First-principles data

compound & symmetry & system & method & remark & result \\
\hline
V₃Ni & Pm3̄n, #223 & substitutional Cd on the Ni site (Cd_{Ni}), on 1 of 8 sublattice sites & DFT-PBEsol & - & density of states within about 0.4 eV of the Fermi level 1.340 states/eV per atom \\
WOF3 & - & V substituting for W in a sheet, 1 in 4 & N12 & - & density of states within about 0.4 eV of the Fermi level 0.409 states/eV per atom; spin polarisation near the Fermi level -17.39 %; net spin moment of the cell 0.211 μB; largest spin moment on one atom 1.029 μB \\
Ba₂WAlO₆ & Fm3̄m, #225 & - & optB88-vdW & - & density of states within about 0.4 eV of the Fermi level 0.459 states/eV per atom \\
PdCuIn₄ & I422, #97 & neutral N in an interstitial position (Nᵢ), simulation box of 24 atoms & DFT-PBEsol & doubtful & density of states within about 0.4 eV of the Fermi level 0.338 states/eV per atom \\